tetragonal MgC2 (magnesium acetylide) in P42/mnm was studied in DFT (PBEsol), where its V/N equals 12.6 Å³/atom.